Task: estimate the B3LYP-D4/C-PCM with no outer waters result for aqueous [Sn(C2O4)(OH)3(H2O)]⁻ (distorted octahedral, singlet, ligand bound by 2 carboxyl O; ligand, in any protonation state: oxalate).
Answer: shortest tin–carboxyl oxygen bond length 2.131 Å, longest Sn–O coordination bond length to a carboxyl donor atom 2.139 Å, shortest Sn–O(hydroxo) bond distance 2.018 Å, maximum Sn–OH bond distance 2.025 Å and Sn–OH₂ distance 2.321 Å